Computed values

compound	case	theory	remark	shortest bond length N-Ta [Å]	longest bond length N-Ta [Å]	bond length N-Sn (to the adsorbate) [Å]
clean c-TaN(100) with a distorted structure	surface N atom (bonded to 4 Ta, and to Sn of the adsorbate; 0.3 Å above the adsorbate-free surface's top heavy atom) beside intact adsorbed Sn(NMe2)4, surface coverage 0.65 nm⁻²	r²SCAN+rVV10	the thin slab distorts; the surface is metastable, as it has a lower form; at best metastable, as a reacted form is lower	2.19	2.27	2.27